Crystal	Space group	Functional	Formation enthalpy [eV per atom]
Sr2Zn2Al	C2/m	r²SCAN	-0.2
NbKCs₂Po₄	I4̄2m	r2SCAN+rVV10	-0.7
Li2PdH4	I4/mmm	r²SCAN	-0.3
InSc₃O	Cmcm	r²SCAN	-1.5